baddeleyite-type hafnium dioxide, complex of a N interstitial defect and Si incorporated on the Hf sublattice, charge +2, C1 symmetry, local vibrational mode: the highest of 4; DFT-r2SCAN; proportion of the vibrational mode's kinetic energy localised on the nitrogen of the defect: 0.64; modal KE fraction (O neighbour, 1.31 Å from defect N): 0.21; modal KE fraction (O neighbour, 1.32 Å from defect N): 0.12; proportion of the vibrational mode's kinetic energy localised on the silicon of the defect: 0.03
aluminum nitride (AlN) (P63mc, hexagonal), (10-10) cleavage through a layer of interstitial H, wurtzite, 1.62 H atoms/nm² (1 per 4 primitive surface cells), charge-neutral supercell, cleaved across an interlayer spacing of 1.79 Å, both faces terminated by Al and N; DFT-r2SCAN (remark: not checked against measurements); rigid ΔW_sep per H atom (doped minus pure crystal): -1.13 eV; maximum traction under rigid separation: 43.0 GPa; change in peak cohesive stress (σ_max − σ_max,pure)/σ_max,pure: -3.5 %
testibiopalladite (PdSbTe), DFT-r2SCAN optimised crystal structure; PBEsol + Boltzmann transport with a constant mean free path (remark: not checked against measurements); three-axis average of the transverse orbital MR at a field-mean free path product of 100 T nm: 1.4 %; three-axis average of the transverse orbital MR at a field-mean free path product of 1000 T nm: 48 %; orbital LMR at B × MFP = 100 T nm (mean of three axes): 0.83 %; orbital LMR at B × MFP = 1000 T nm (mean of three axes): 31 %
dissociation of Ta(CH3)2(NH3)Cl2* into Ta(CH3)2(NH2)Cl2* and H* on N-terminated ε-TaN(10-11); harmonic transition-state theory on optB88-vdW//rev-vdW-DF2 (remark: the same calculation in rev-vdW-DF2 missed its lab check on barriers; further bonds break past the saddle); decadic logarithm of the forward rate coefficient in s⁻¹ at 200 °C: 4.1; decadic logarithm of the forward rate coefficient in s⁻¹ at 300 °C: 5.6; decadic logarithm of the forward rate coefficient in s⁻¹ at 400 °C: 6.7; lg(k_rev/s⁻¹) at 300 °C, site-normalised, unit coverages: -3.9
chd adsorbed on Al-terminated γ-TiAl(110), chd: 1,3-cyclohexadiene; optB88-vdW//rev-vdW-DF2 (remark: the same calculation in rev-vdW-DF2 missed its lab check on binding energies); ΔG of adsorption at 200 °C and a pressure of 10 Pa, harmonic adsorbate model: 0.49 eV; ΔG of adsorption at 300 °C and a pressure of 10 Pa, harmonic adsorbate model: 0.73 eV; ΔG of adsorption at 400 °C and a pressure of 10 Pa, harmonic adsorbate model: 0.96 eV
process Ti(NH3)Cl(a) → Ti(HCl)(NH2)(a) at the N/Ti-terminated TiN(100) surface; optB88-vdW//rev-vdW-DF2 (remark: this method puts whole depositions too far uphill); reaction energy with each species adsorbed separately: 1.61 eV
gaseous GeH2F2, name: difluorogermane; B2GP-PLYP-D3(BJ)//ωB97X-D3(BJ); vertical ionization potential: 12.90 eV
gaseous SiPhF, name: fluoro(phenyl)silicon; ωB97M-V//ωB97X-D3(BJ) (remark: not checked against measurements); ionization energy (adiabatic): 8.41 eV
adsorbate-free Co(0001), O atom (bonded to O, and to Co of the surface) of intact adsorbed O2, at a coverage of 1.19/nm²; r2SCAN ΔSCF on r2SCAN+rVV10 geometries (remark: at best metastable, as a reacted form is lower); O 1s core-level binding energy relative to EF (calibrated against one experimental peak): 529.94 eV
[Hf(SO4)(OH)2(H2O)3] in aqueous solution, distorted octahedral, singlet, ligand bound by 1 sulfuryl O; ligand, in any protonation state: sulfate; B3LYP-D4/C-PCM with no outer waters; bond distance d(O–H) for the H with the most positive atomic charge: 0.972 angstrom; zero-point energy: 300.7 kJ mol⁻¹; CN(Hf): 6
3C-silicon carbide (F-43m, cubic), Si antisite on the C site, most stable geometry for each charge state; DD-r2SCAN (remark: not checked against measurements); diagonal component of the isotropic elastic dipole tensor, P11 = P22 = P33 (charge state 0, positive for lattice expansion): 22.9 eV
Σ35 (513)[11-2] symmetric tilt grain boundary in rock-salt ZrN; DFT-r2SCAN; r_max of interstitial sites (site centre to nearest nucleus): 2.26 angstrom
diamond (Fd-3m) with N on 0.781% of the C sites (1.4×10²¹ cm⁻³), periodic array of neutral dopants, at the undoped r2SCAN lattice, site symmetry 3m, no spin-orbit coupling; DFT-r2SCAN (remark: not checked against measurements); energy shift of the lowest minority-spin split CBM level relative to the undoped host: -0.270 eV; minority-spin spectral weight of the lowest CBM sublevel: 34 %; doping-induced energy shift of the second-lowest CBM sublevel, minority spin: -0.044 eV; CBM spectral weight in the second lowest of its split levels (minority spin): 48 %; shift on doping of the third-lowest level into which the conduction band edge splits (minority spin): 0.443 eV; spectral weight of the third-lowest level into which the conduction band edge splits (minority spin): 15 %
zinc-blende CdS (F-43m), Fe on Cd's site; DFT-HSE06 (remark: less sure for a partly filled d or f shell; this method missed its lab check); (+1/0) donor level above the valence band: 0.74 eV; (+1/0) donor level below the conduction band: 1.37 eV
the aqueous oxidation of the Si-As bond of SiH2(OH)-AsH2 (a cluster model of arsenic-doped silicon) by H2O2, 3 further explicit waters, etchant at 1 mol/L, multistep oxidation; PBE0-D3(BJ)/SMD//B3LYP-D4 (remark: this method missed its lab check; the change with temperature is unreliable); decadic logarithm of the Eyring–Polanyi rate per bond in s⁻¹ at 80 °C with etchant at 1 mol dm⁻³: -1.2
diffusion of the Al vacancy along the Σ11 (113)[1-10] symmetric tilt grain boundary in L12 Al3Sc; DFT-r2SCAN (remark: not checked against measurements); migration energy along [1-10]: 0.74 eV; migration energy along [33-2]: 1.18 eV; lowest-direction migration energy relative to bulk: -0.31 eV; migration barrier in the easiest direction minus the bulk's, plus the segregation energy: -0.32 eV